formula  functional  shortest Lu-I distance, centre to ligand [Å]  max. Lu-I bond length (central atom to ligand) [Å]  IAO atomic charge at the Lu center [e]  q(Lu) of the central atom from Bader analysis [e]  through-space distance between the two central atoms [Å]
gaseous [LuI3]2  PBE0-D3(BJ)  2.744  2.938  0.74  1.91  4.033